First-principles data

## wurtzite ZnO (0001) slab model (space group P63mc, 6 cation layers, no substrate), 2×2, +1 O²⁻ on the positive face and −1 O²⁻ on the negative face, per 36 Å² cell
r2SCAN+rVV10 results
remark: not checked against measurements
interlayer spacing between cation layers 1 and 2 (numbered from the positively polarized surface): 2.604 Å
interlayer spacing between cation layers 2 and 3 (numbered from the positively polarized surface): 2.603 Å
interlayer spacing between cation layers 3 and 4 (numbered from the positively polarized surface): 2.609 Å
interlayer spacing between cation layers 4 and 5 (numbered from the positively polarized surface): 2.608 Å
interlayer spacing between cation layers 5 and 6 (numbered from the positively polarized surface): 2.609 Å

## a free-standing (100) film of 8 cation layers cut from anatase (I41/amd) TiO2, 2×1 cell, with 2 × (O replaced by 2 Cl) on each face per 72 Å² cell
r2SCAN+rVV10 results
remark: not checked against measurements
cation-plane spacing d(1–2), numbered from the outermost plane, mean of top and bottom: 1.917 Å
cation-plane spacing d(2–3), numbered from the outermost plane, mean of top and bottom: 1.903 Å
cation-plane spacing d(3–4), numbered from the outermost plane, mean of top and bottom: 1.903 Å
cation-plane spacing d(4–5), numbered from the outermost plane, mean of top and bottom: 1.890 Å

## freestanding Hf0.5Zr0.5O2 membrane with (100) faces and 6 cation layers, derived from the antipolar orthorhombic Pbca polymorph, indexing cell: 10.0 × 5.2 × 5.1 Å, cation order: alternating Hf/Zr planes, HF coverage: 2 per 27 Å² cell on each face
r2SCAN+rVV10 results
remark: not checked against measurements
cation-plane spacing d(1–2), numbered from the outermost plane, mean of top and bottom: 2.311 Å
cation-plane spacing d(2–3), numbered from the outermost plane, mean of top and bottom: 2.697 Å
cation-plane spacing d(3–4), numbered from the outermost plane, mean of top and bottom: 2.314 Å

## unsupported (11-20)-oriented slab of 7 cation layers from the P-3m1 hexagonal polymorph of La2O3, hkl relative to a 3.9 Å × 3.9 Å × 6.1 Å cell, unpassivated
r2SCAN+rVV10 results
remark: not checked against measurements
cation-plane spacing d(1–2), numbered from the outermost plane, mean of top and bottom: 1.865 Å
cation-plane spacing d(2–3), numbered from the outermost plane, mean of top and bottom: 2.010 Å
cation-plane spacing d(3–4), numbered from the outermost plane, mean of top and bottom: 1.962 Å

## a free-standing (110) film of 2 cation layers cut from α-PbO2-type (Pbcn) SnO2, indexed on a 4.7 × 5.7 × 5.2 Å cell, bare
r2SCAN+rVV10 results
remark: not checked against measurements
cation-plane spacing d(1–2), numbered from the outermost plane, mean of top and bottom: 3.580 Å

## isolated slab with 8 metal-atom layers built from bulk P42/nmc HfO2 in the (100) orientation, (a, b, c) = (3.6, 3.6, 5.2) Å for indexing, bare slab in a (2 × 1) simulation cell
r2SCAN+rVV10 results
remark: not checked against measurements; it may have no barrier to the lower form; only metastable
d_1,2 (cation layers numbered from the higher-E_vac surface): 1.612 Å
d_2,3 (cation layers numbered from the higher-E_vac surface): 1.918 Å
d_3,4 (cation layers numbered from the higher-E_vac surface): 1.767 Å
d_4,5 (cation layers numbered from the higher-E_vac surface): 1.824 Å
d_5,6 (cation layers numbered from the higher-E_vac surface): 1.757 Å
d_6,7 (cation layers numbered from the higher-E_vac surface): 1.934 Å